Simulation summary

| compound | space group | functional | imaginary part of the dielectric constant due to interband transitions at 0.5 eV | imaginary part of the dielectric constant due to interband transitions at 0.75 eV | imaginary part of the dielectric constant due to interband transitions at 1 eV | imaginary part of the dielectric constant due to interband transitions at 1.25 eV | imaginary part of the dielectric constant due to interband transitions at 1.5 eV | imaginary part of the dielectric constant due to interband transitions at 2 eV |
|---|---|---|---|---|---|---|---|---|
| CuIn3Ga3Ge2 (copper indium gallium germanide) | P-62m, No. 189 | DFT (r2SCAN) | 176 | 106 | 97 | 70 | 58 | 31 |